Ni_6 cluster adsorbed on Ir(111), lowest flat-lying form | r²SCAN+rVV10 | min. d(Ni–Ni), intracluster 2.45 Å | nearest-neighbor distance to a surface Ir atom 2.43 Å | overall charge state of the cluster from Bader charge analysis 1.21 e | Hirshfeld net spin population N↑ − N↓ of the cluster 5.4 μ_B | cluster–support adhesion energy, E_adh (gas-phase cluster fixed in the adsorbed geometry as reference, positive for binding) 14.70 eV
3-atom nickel nucleus on the surface of monolayer MoTe2, lowest flat-lying form | r²SCAN+rVV10 (remark: an atom lies within the surface; the flat form isn't level) | min. d(Ni–Ni), intracluster 2.49 Å | nearest-neighbor distance to a surface Mo atom 2.36 Å | overall charge state of the cluster from Bader charge analysis -0.49 e | Hirshfeld net spin population N↑ − N↓ of the cluster 0.0 μ_B | cluster–support adhesion energy, E_adh (gas-phase cluster fixed in the adsorbed geometry as reference, positive for binding) 7.83 eV